| compound | case | method | remark | reaction barrier measured from the adsorbed reactant [eV] |
|---|---|---|---|---|
| RuF5* dissociation into RuF4* and F* on Al-terminated RuAl(100) with 22.3 preadsorbed Ru atoms per nm² | 1.07 nm² cell | RPBE//rev-vdW-DF2 | the layer rearranges into a lower form than its reference; an adsorbed state may be short-lived; it may split as it lands; the layer has a lower arrangement that the search missed; counts from the reactant's rearranged layer; the layer is metastable; further bonds break past the saddle | 1.33 |